Task: estimate the harmonic transition-state theory on RPBE//rev-vdW-DF2 result for N2H4(ads) → 2 NH2(ads) on Ru(0001) with 11.8 preadsorbed F atoms per nm² (1.02 nm² cell).
Answer: 200 °C forward rate constant, log10(k/s⁻¹) -2.9, 300 °C forward rate constant, log10(k/s⁻¹) 0.0, 400 °C forward rate constant, log10(k/s⁻¹) 2.1 and log10 k_b (s⁻¹ per site, unit coverages) at 300 °C 5.1

Q: What does harmonic transition-state theory on r2SCAN+rVV10//rev-vdW-DF2 give for decomposition of adsorbed RhCl(PF3)2 to adsorbed RhCl(PF3) and adsorbed PF3 on Rh(111) with 10.2 preadsorbed O atoms per nm² (1.57 nm² cell) (remark: the same calculation in rev-vdW-DF2 missed its lab check on clean surfaces' barriers; the barrier may be too high, as the path starts above the reactants' lowest state; the slab's lower magnetic state isn't used; may be too fast, as any rise to the separated fragments isn't counted)?
A: The 200 °C forward rate constant, log10(k/s⁻¹) is 3.0, the 300 °C forward rate constant, log10(k/s⁻¹) is 4.7, the 400 °C forward rate constant, log10(k/s⁻¹) is 5.8 and the log10 of the reactive uptake coefficient at 300 °C, excluding site blocking by the layer is 0.0.

Task: estimate the harmonic transition-state theory on optB88-vdW//rev-vdW-DF2 result for cyclo[C(CH3)CH(O)CHCHCH]* → cyclo[C(CH3)CH(O)CHCCH]* + H* on Ir(100) (remark: the same calculation in rev-vdW-DF2 missed its lab check on barriers).
Answer: 200 °C forward rate constant, log10(k/s⁻¹) 4.8, 300 °C forward rate constant, log10(k/s⁻¹) 6.3, 400 °C forward rate constant, log10(k/s⁻¹) 7.4 and log10 k_b (s⁻¹ per site, unit coverages) at 300 °C 7.9